[rev-vdW-DF2] coincidence interface of NiAl(110) with two sheets of graphene, supercell with 9:20 surface unit cells, rotation angle 30°, in-plane strains in graphene of 0.8% and -1.2% (remark: not checked against measurements; an idealized interface): work of cleaving inside the NiAl, leaving its interfacial layer attached = 3.55 J/m²